Compound, Case, Method, Remark, Electric quadrupole coupling constant C_Q of the O-17 nucleus [MHz], EFG asymmetry parameter η
InGaZnO4 in the amorphous phase, "O atom (bonded to 3 In and 1 Ga; 3.30 Å from the defect) at interstitial H (charge -1; as a hydroxyl; nearest metals Zn at 2.2 Å, Ga at 2.4 Å, Ga at 2.6 Å, In at 2.7 Å and Ga at 3.1 Å)", r2SCAN, "such values missed their lab check; a learned potential made the glass; the structure isn't a minimum in HSE06; metals trap two of the electrons, and in HSE06 such forms are almost never as stable as charge +1; includes a lasting rearrangement of the glass", 2.43, 0.63